DFT results

compound  space group  system  functional  remark  result  expt.
cubic CdS  F$\bar{4}$3m, #216  I$_{S}$ defect, x_I = 12.5%  r²SCAN  -  lattice parameter a 6.012 Å; average bond length at the dopant site (4 nearest neighbors) 2.994 Å; relative change in mean atomic volume 6.985 %  -
lead mercury telluride Pb$_7$HgTe$_8$  Pmmm, #47  Sb$_{Pb}$ defect (site 2 of 4), 1 out of 14  r²SCAN  -  lattice parameter a 4.554 Å; cell length b 6.456 Å; cell parameter along the c axis 18.50 Å; average bond length at the dopant site (6 nearest neighbors) 3.124 Å; relative change in mean atomic volume -0.291 %  -
Cu2CoGeS4  I-42m  -  r²SCAN  not the ground state  lattice parameter a 5.249 Å; cell parameter along the c axis 10.53 Å  a = 5.3, c = 10.48 Å (stannite, 300 K)
Sc-Ir-Ag compound Sc$_4$Ir$_3$Ag  R$\bar{3}$m, #166  -  r²SCAN  -  lattice parameter a 4.596 Å; cell parameter along the c axis 22.64 Å; mass density 10.39 g/cc; average nearest-neighbor distance ⟨d$_{NN}$⟩ 2.779 Å; smallest interatomic separation 2.758 Å  -
SiO$_2$  C2/m, #12  -  HSE  -  lattice parameter a 10.41 Å; cell length b 15.13 Å; cell parameter along the c axis 8.955 Å; β (conventional cell) 105.4 deg  -
K$_2$H$_6$CoP$_2$O$_8$  C2/m, #12  N$_{O}$ defect (2-fold site), 1 out of 16  HSE  -  lattice parameter a 12.66 Å; cell length b 5.341 Å; cell parameter along the c axis 7.390 Å; average bond length at the dopant site (2 nearest neighbors) 1.023 Å; relative change in mean atomic volume -0.777 %  -
cobalt silicide Co$_3$Si  P6$_3$/mmc, #194  vanadium-on-silicon substitution, 1 out of 6  r²SCAN  -  lattice parameter a 4.903 Å; cell parameter along the c axis 3.918 Å; average bond length at the dopant site (12 nearest neighbors) 2.445 Å; relative change in mean atomic volume 0.676 %  -
indium aluminum phosphide InAl$_3$P$_4$  Pc, #7  -  r²SCAN  -  lattice parameter a 7.577 Å; cell length b 6.819 Å; cell parameter along the c axis 7.568 Å  -
lanthanum yttrium zirconium oxide La$_2$Y$_2$Zr$_3$O$_{12}$  R$\bar{3}$, #148  Lu$_{La}$ defect, 1 out of 4  HSE  -  lattice parameter a 5.686 Å; cell parameter along the c axis 27.01 Å; average bond length at the dopant site (6 nearest neighbors) 2.269 Å; relative change in mean atomic volume -1.407 %  -
CuAu-type NiPt  -  -  GGA-PBEsol  -  lattice parameter a 2.681 Å; cell parameter along the c axis 3.573 Å  -
molybdenum nickel arsenide MoNiAs  P$\bar{6}$2m, #189  -  r²SCAN  -  lattice parameter a 5.980 Å; cell parameter along the c axis 3.882 Å  -
niobium telluride Nb$_5$Te$_4$  I4/m, #87  Mg$_{Nb}$ defect (7-fold site), 1 out of 15  r²SCAN  -  lattice parameter a 10.28 Å; cell parameter along the c axis 4.125 Å; relative change in mean atomic volume 9.023 %  -
Hf-Ti-Al compound HfTiAl$_4$  F$\bar{4}$3m, #216  Zn$_{Al}$ defect, 1 out of 32  r²SCAN  -  lattice parameter a 7.335 Å; average bond length at the dopant site (6 nearest neighbors) 2.554 Å; relative change in mean atomic volume -0.299 %  -
copper iron iodide CuFeI$_4$  C2, #5  -  r²SCAN  -  lattice parameter a 8.806 Å; cell length b 11.49 Å; cell parameter along the c axis 6.229 Å  -
niobium boride Nb$_3$B$_2$  P4/mbm, #127  Mn$_{Nb}$ defect (12-fold site), x_Mn = 8.33%  r²SCAN  -  lattice parameter a 6.133 Å; cell parameter along the c axis 3.279 Å; average bond length at the dopant site (12 nearest neighbors) 2.662 Å; relative change in mean atomic volume -2.795 %  -
tungsten oxide WO$_3$  P$\bar{4}$2$_1$m, #113  Bi$_{W}$ defect, 1 out of 8  r²SCAN  -  lattice parameter a 7.682 Å; cell parameter along the c axis 3.895 Å; average bond length at the dopant site (6 nearest neighbors) 2.039 Å; relative change in mean atomic volume 2.464 %  -
Mg-Pd-Sn compound Mg$_2$Pd$_3$Sn$_3$  P6$_3$/mcm, #193  Li$_{Mg}$ defect, 1 out of 8  r²SCAN  -  lattice parameter a 7.925 Å; cell parameter along the c axis 5.726 Å; average bond length at the dopant site (14 nearest neighbors) 2.994 Å; relative change in mean atomic volume -0.874 %  -
La-Pd-Cu-Ga compound LaPdCuGa  R3m, #160  -  r²SCAN  -  lattice parameter a 4.348 Å; cell parameter along the c axis 14.85 Å; mass density 7.757 g/cc; average nearest-neighbor distance ⟨d$_{NN}$⟩ 2.662 Å; smallest interatomic separation 2.540 Å  -
1T-VSe$_2$  -  Sn$_{V}$ defect, 1 out of 9  r2SCAN+D3(BJ)  not the ground state; doubtful  lattice parameter a 3.428 Å; cell parameter along the c axis 6.022 Å; average bond length at the dopant site (6 nearest neighbors) 2.645 Å; relative change in mean atomic volume 0.439 %  -
Mg5In6Ga  Immm  -  r²SCAN  -  lattice parameter a 4.511 Å; cell length b 8.891 Å; cell parameter along the c axis 13.51 Å; mass density 5.393 g/cc; average nearest-neighbor distance ⟨d$_{NN}$⟩ 3.098 Å; smallest interatomic separation 3.054 Å  -
Fe-Rh-Pt compound Fe$_5$RhPt$_2$  I4/mmm, #139  Ru$_{Rh}$ defect, 1 out of 4  GGA-PBEsol  -  lattice parameter a 5.268 Å; cell parameter along the c axis 7.295 Å; average bond length at the dopant site (12 nearest neighbors) 2.605 Å; relative change in mean atomic volume -0.396 %  -
tungsten palladium nickel germanide WPdNi$_2$Ge$_2$  P4mm, #99  -  r²SCAN  -  lattice parameter a 3.614 Å; cell parameter along the c axis 6.228 Å  -
TaPtSe3Te  Cm  -  r2SCAN+D3(BJ)  -  lattice parameter a 14.01 Å; cell length b 3.640 Å; cell parameter along the c axis 6.153 Å; β (conventional cell) 115.8 deg  -
lanthanum platinum copper silicide La$_2$Pt$_4$CuSi$_3$  C222, #21  -  r²SCAN  -  lattice parameter a 5.970 Å; cell length b 6.159 Å; cell parameter along the c axis 9.938 Å  -